La2Rh3AuGe4 (P-4m2, #115) was studied in r²SCAN, where its electrons per atom (filled shells, La 5d) equals 2.1, its band centre from the Fermi level (filled shells, La 5d) equals -2.59 eV, its electrons per atom (filled shells, La 4f) equals 0.2, its band centre from the Fermi level (filled shells, La 4f) equals -1.84 eV, its electrons per atom (filled shells, Rh 4d) equals 8.4 and its band centre from the Fermi level (filled shells, Rh 4d) equals -2.54 eV.
Pb2GeF8 (C2/m, #12) was studied in r²SCAN, where its nearest neighbours (Ge–F) equals 1.77 Å and its nearest neighbours (Pb–F) equals 2.35 Å.
Within HSE06, CsTlGeF6 (P312, #149) is found to have a calculated least direct gap of 6.12 eV, a calculated band gap with spin-orbit coupling of 5.66 eV and a calculated least direct gap with spin-orbit coupling of 5.90 eV.
Mg6CuSi (Amm2, #38) was studied in r²SCAN, where its width of hyperbolic range equals 0.00 eV and its mean interband ε2 from 800 to 2500 nm equals 64.
Within r²SCAN, LaZnInS3 (Pnma, #62) is found to have an electron mass (along b) of 0.37 m_e, an electron mass (along a) of 0.68 m_e and an electron mass (along c) of 1.7 m_e.
RuPdZnSn (Pmmm, #47) was studied in r²SCAN, where its absorption of a small sphere in water (400 to 700 nm) equals 16 μm²/μm³ and its absorption of a small sphere in water (700 to 1350 nm) equals 6.3 μm²/μm³.
Gd3YAl4O12 (Pm, #6) was studied in r²SCAN, where its magnetic moment equals 0.35 μB per atom.
Within r²SCAN, Sr2Ir3PtSi4 (P-4m2, #115) is found to have an absorption of a small sphere in water (400 to 700 nm) of 23 μm²/μm³ and an absorption of a small sphere in water (700 to 1350 nm) of 4.7 μm²/μm³.
Within r²SCAN, Mg3Rh4As (I4/mmm, #139) is found to have an elastic constant (C11) of 271 GPa, an elastic constant (C12) of 95.9 GPa, an elastic constant (C13) of 97.4 GPa, an elastic constant (C33) of 237 GPa, an elastic constant (C44) of 77.1 GPa and an elastic constant (C66) of 81.9 GPa.
MnPt12Cu3 (P4/mmm, #123) was studied in r²SCAN, where its volume equals 14.6 Å³ per atom.
LaCoRu (Imma, #74) was studied in r²SCAN, where its absorption of a small sphere in water (400 to 700 nm) equals 11 μm²/μm³ and its absorption of a small sphere in water (700 to 1350 nm) equals 3.4 μm²/μm³.
Within r²SCAN, Ni3VTe4 (P-43m) is found to have a site moments (Ni) of 0.38 μB and a site moments (V) of 1.01 μB.